Simulation summary

Q: What does HSE06 hybrid DFT give for near-interface Al_In plus H in an a-HfO2/a-In3GaZn2O8 stack (a-In3GaZn2O8 side of interface 1, d = 1.5 Å) (remark: one site in one model; the passivant doesn't stay bonded at the defect; its depth differs with its charge; not checked against measurements)?
A: The binding energy (positive if bound) relative to interstitial H 6.3 Å into the amorphous In3GaZn2O8 (Fermi level at mid-gap of amorphous In3GaZn2O8) is 0.32 eV and the binding energy (positive if bound) relative to interstitial H 6.3 Å into the amorphous In3GaZn2O8 (Fermi level at the CBM of amorphous In3GaZn2O8) is 0.32 eV.